Calculated properties

| crystal | space group | case | functional | remark | result |
|---|---|---|---|---|---|
| amorphous GaZnO_x (Ga/Zn = 5/1) | - | O atom (neighbours Ga at 1.82 Å (which has 4 O), Ga at 1.89 Å (5 O), Zn at 2.02 Å (4 O); 2.53 Å from the defect) at an O vacancy holding one H (charge +1; as H on metal; the missing O was bonded to 2 Ga and 1 Zn; nearest metals Ga at 1.8 Å, Ga at 2.2 Å, Zn at 2.4 Å, Ga at 2.9 Å and Ga at 3.1 Å) | LAK ΔSCF on r2SCAN geometries | not checked against measurements; a learned potential made the glass; without the cell's charged background, about 0.2 eV higher per unit of positive charge | O 1s core-level binding energy shift relative to the O average in the defect-free film -0.13 eV |
| bulk diffusion of S in Ir | - | - | RPBE | the same calculation in r2SCAN missed its lab check | activation enthalpy of diffusion, including any defect formation enthalpy 2.62 eV |
| 4H-silicon carbide | - | Ge-B pair (Ge_Si–B_C), 4H polytype, charge 0, spin 1/2, on the hexagonal site of Si and the quasi-cubic site of C, about C1 symmetry, nucleus: Si with 3 C at 1.89 to 1.90 Å and 1 B at 1.91 Å, 1.91 Å from the atom with the most spin, mean of 2 alike | r2SCAN on HSE06 geometries | the isotropic part lacks core polarization | ²⁹Si Fermi contact term 19.8 MHz; silicon-29 dipolar hyperfine coupling constant (A∥ − A_iso)/2 0.53 MHz |
| amorphous ZnSnO3 with one added K atom | - | net charge +1, Fermi energy at midgap, cell average over ground-state sites | r2SCAN+rVV10 on r2SCAN geometries | not checked against measurements; a learned potential made the glass | solution energy relative to bulk K -2.38 eV; insertion energy relative to an isolated K atom -3.30 eV |
| hydroxylated α-cristobalite SiO2(101) (single silanols, 4.9 OH/nm²) | - | reaction Mg-O-H* + Sn(NMe2)4 → Mg-O-Sn(NMe2)3* + HNMe2 (next cycle's ligand exchange; following O-H* + MgCp2 → O-Mg(C5H5)* + CpH and then O-Mg(C5H5)* + H2O → O-Mg(OH)* + CpH; the grafted Mg is bonded to two O and one OH of the surface), A_cell = 1.63 nm² | HSE06-D3(BJ)//r2SCAN+rVV10 | the reference surface relaxed to a lower form; the starting fragment isn't quite the equation's | calculated thin-slab E_g including surface states prior to reaction 6.62 eV; pre-reaction HOMO level of the slab relative to E_vac -7.91 eV; pre-reaction slab LUMO (vs. vacuum) -1.29 eV; calculated HOMO–LUMO gap of the thin slab after reaction (including surface states, any gaseous by-product removed) 4.37 eV; slab HOMO energy vs. vacuum after reaction (any gas-phase product removed) -5.48 eV; lowest unoccupied eigenvalue of the final-state slab (E_vac = 0, any gas-phase product removed) -1.11 eV |
| the aqueous equilibrium [Ag(SO4)(H2O)3]⁻ + SO4²⁻ ⇌ [Ag(SO4)2(H2O)]³⁻ + 2 H2O | - | ligand, in any protonation state: sulfate | r2SCAN-D4/SMD//B3LYP-D4 with 12 explicit outer waters | the same calculation in ωB97M-V/SMD missed its lab check; the method's mean absolute error on like measurements is 2.9 log units | log10 of the stability constant at 25 °C -1.9 |
| reaction Ru(CH3CH)Cp(CO)2* → RuCp(CO)2* + CH3CH* on Ru(10-11) | - | - | harmonic transition-state theory on r2SCAN+rVV10//rev-vdW-DF2 | the same calculation in rev-vdW-DF2 missed its lab check on barriers; an adsorbate's ring lies on the surface, and has nearly left its metal; a lower path, on which other bonds change too, may exist | log10 of the forward rate constant in s⁻¹ at 200 °C 11.2; log10 of the forward rate constant in s⁻¹ at 300 °C 11.6; log10 of the forward rate constant in s⁻¹ at 400 °C 11.9 |
| gas-phase abstraction MoH2(EtCp)2 + CH3 → MoH(EtCp)2 + CH4 | - | - | transition-state theory with Eckart tunneling on ωB97M-V//ωB97X-D3(BJ) | not checked against measurements | log₁₀ of the second-order rate constant (cm³ molecule⁻¹ s⁻¹) in the infinite-pressure limit at 100 °C -13.9; log₁₀ of the second-order rate constant (cm³ molecule⁻¹ s⁻¹) in the infinite-pressure limit at 200 °C -13.7; log₁₀ of the second-order rate constant (cm³ molecule⁻¹ s⁻¹) in the infinite-pressure limit at 300 °C -13.5; log₁₀ of the second-order rate constant (cm³ molecule⁻¹ s⁻¹) in the infinite-pressure limit at 400 °C -13.4 |
| tBuNH2 adsorbed on bare monoclinic HfO2(-111) | - | coverage 0.76 per nm², intact | rev-vdW-DF2//r2SCAN+rVV10 | - | E_ads (negative for stable adsorption) -1.53 eV |
| amorphous In-Ga-Zn oxide (In:Ga:Zn = 1:1:2) | - | O atom (neighbours Ga at 1.86 Å (which has 4 O), In at 2.07 Å (6 O), In at 2.09 Å (5 O)), defect-free, quenched sample 8 | r2SCAN meta-GGA | not checked against measurements; a learned potential made the glass | initial-state O 1s core-level binding energy shift relative to the O average in the defect-free film 0.07 eV |
| In-Ga-Zn oxide (amorphous, 2:3:1 metal atomic ratio) | - | O atom (neighbours Ga at 1.84 Å (which has 4 O), In at 2.02 Å (4 O), In at 2.08 Å (5 O); 2.44 Å from the defect) at an O vacancy holding one H (charge +1; as H on metal; the missing O was bonded to 3 In and 1 Ga; nearest metals In at 2.3 Å, In at 2.4 Å, Ga at 2.4 Å, In at 2.5 Å and Ga at 2.8 Å) | HSE06 ΔSCF on r2SCAN geometries | not checked against measurements; a learned potential made the glass; without the cell's charged background, about 0.2 eV higher per unit of positive charge | O 1s core-level binding energy shift relative to the O average in the defect-free film 0.55 eV |
| In-Ga-Zn oxide (amorphous, 10:1:1 metal atomic ratio) | - | In atom (bonded to 6 O; 3.74 Å from the defect) at an O vacancy holding one H (charge -1; as H on metal; the missing O was bonded to 4 In; nearest metals In at 1.7 Å, In at 1.9 Å, In at 2.6 Å, In at 2.6 Å and In at 4.0 Å) | r2SCAN meta-GGA | not checked against measurements; a learned potential made the glass; it may ionize in a larger cell; metals trap two of the electrons, and in HSE06 such forms are almost never as stable as charge +1; without the cell's charged background, about 0.2 eV higher per unit of positive charge; with the core hole its sign may differ | initial-state In 1s core-level binding energy shift relative to the In average in the defect-free film -0.23 eV; ΔE_B(In 1s, initial state) with respect to the same site in the defect-free cell 0.11 eV |
| wurtzite ZnO | P63mc | Tc on Zn's site, charge +3, spin 1, about C3v symmetry, nucleus: Zn with 4 O at 1.95 to 2.09 Å, 3.45 Å from the atom with the most spin, mean of 3 alike | r2SCAN on HSE06 geometries | - | ⁶⁷Zn electric quadrupole coupling e²qQ/h 16.7 MHz; spin-up minus spin-down electron count in the atom's Voronoi cell 0.008 electrons |
| amorphous InZnO_x (In/Zn = 5/1) | - | O atom (bonded to 4 In at 2.17 to 2.30 Å), pristine structure from quench run 6 | r2SCAN meta-GGA | such values missed their lab check; a learned potential made the glass | nuclear quadrupole coupling constant C_Q of ¹⁷O 3.45 MHz; quadrupolar asymmetry 0.61 |
| bilayer of SnSSe (Se-Sn-S from the bottom) on SnSSe (S-Sn-Se from the bottom) in AbC AcB stacking | - | atomic planes listed from the bottom, A/B/C for anions and a/b/c for cations | HSE06-D3(BJ) on r2SCAN+rVV10 geometries | not checked against measurements | dipole potential step (upper vacuum relative to lower vacuum) 3.7 mV |
| aqueous equilibrium [Cu(NO3)2(H2O)2]⁻ + NO3⁻ ⇌ [Cu(NO3)3]²⁻ + 2 H2O | - | ligand, in any protonation state: nitrate | PBE0-D3(BJ)/SMD//B3LYP-D4 with no outer waters | the same calculation in ωB97M-V/SMD missed its lab check; the method's mean absolute error on like measurements is 10.0 log units | log10 of the stability constant at 25 °C -0.1 |
| antipolar Pbca-HfO2 with 6.25% of the host cations replaced by lanthanum and 6.25% by tantalum | - | epitaxially strained to the (001) plane of the polar phase at 0% biaxial strain, in its own lowest-energy orientation, single Hf28La2Ta2O64 SQS | r2SCAN+rVV10 | not checked against measurements | calculated band gap (counting any defect levels) 4.09 eV |
| bare W(110) substrate | - | ordered monolayer of C6H6O (R-OH → RO* + ½ H2, R = phenyl), surface density 4.72 molecules per nm², 2 in each cell | rev-vdW-DF2 | a ring has leant over, and binds through its carbons | mean count of surface attachment bonds 6 per molecule; average O–W bond length (molecule–surface) 2.00 Å; average C–W bond length (molecule–surface) 2.47 Å |
| amorphous InGaZnO4 of low density (4.75 g/cm³) | - | metal with a share of the trapped electrons at an O vacancy (charge 0) | r2SCAN meta-GGA | such values missed their lab check; a learned potential made the glass; some sites aren't minima in HSE06; some sites include a lasting rearrangement of the glass | site-averaged magnitude of the ⁷¹Ga NMR quadrupolar coupling C_Q (18 such Ga sites) 18.1 MHz; smallest magnitude of the ⁷¹Ga quadrupole coupling constant C_Q over 18 sites where the metal is Ga 10.0 MHz; largest magnitude of the ⁷¹Ga quadrupole coupling constant C_Q over 18 sites where the metal is Ga 27.1 MHz; 1σ spread in the absolute ⁷¹Ga quadrupole coupling constant C_Q across 18 sites where the atom is Ga 6.2 MHz |
| bare (100) facet of MgO | - | ligand transfer O* + SOF2 → O-SOF* + F*, which hands F to a top Mg atom (originally bonded to 5 O), 1.41 nm² slab cell | r2SCAN+rVV10 | not checked against measurements; its electronic state is in doubt; other bonds change too; the saddle may be that of another motion | reverse barrier 0.95 eV |
| clean P-terminated Si(001)-2×1 | - | neutral Sb atom on Si's site, A_cell = 2.36 nm² | r2SCAN+rVV10 | a carrier lies partly on the slab's underside | mean length of the Sb atom's bonds to the host (in the second atomic layer) 2.67 Å; mean length of the Sb atom's bonds to the host (in the third atomic layer (between the dimer rows)) 2.62 Å; mean length of the Sb atom's bonds to the host (in the fourth atomic layer (under a dimer row)) 2.52 Å |
| the gas-phase dissociative electron attachment e⁻ + SbCl2(OiPr) → SbCl(OiPr)⁻ + Cl | - | - | CCSD(T)//ωB97X-D3(BJ) | not checked against measurements | thermochemical threshold at 0 K 2.00 eV |
| t-PbTiO3(001) (space group P4mm) between VN(001) electrodes in short circuit | - | 16 cation planes thick, ending in TiO2 below and PbO above, rock-salt VN strained to fit the film, abrupt single-domain model, at the bottom electrode | PBEsol with a finer k-mesh on r2SCAN+rVV10 geometries | the same calculation in r2SCAN+rVV10 missed its lab check; the electrode is strained by up to 5.3%; sensitive to spin; carriers spilled into the film in r2SCAN+rVV10, so barriers and fields reflect a pinned band edge, not the interface; electrons in the film probably pin an interface's barrier; sensitive to the k-mesh; includes any change in the interface's bonding | ΔΦ_B for electrons (P away from electrode − P toward electrode) 0.42 eV |
| the aqueous cleavage of the Si-O bond of Si(OH)F2-OSiH3 (a cluster model of SiO2) by water | - | 2 further explicit waters, in pure water, associative path | r2SCAN-D4/SMD//B3LYP-D4 | this method missed its lab check | ΔG of the reactant complex vs. separated reactants (25 °C) 4.5 kJ/mol; Gibbs free energy difference ΔG at 25 °C of transition state 1 (Si-O formation accompanied by H transfer) with respect to the sum of the isolated reactants 49.3 kJ/mol; Gibbs free energy of the first intermediate (adduct) relative to the separated reactants at 25 °C 23.9 kJ/mol; ΔG of TS2 vs. separated reactants (H transfer, 25 °C) 29.3 kJ/mol; G_rel of intermediate 2 (adduct, 25 °C, reference: reactants at infinite separation) 30.9 kJ/mol; G_rel of the 3rd TS (Si-O bond-breaking step, T = 25 °C, zero at isolated reactants) 38.1 kJ/mol |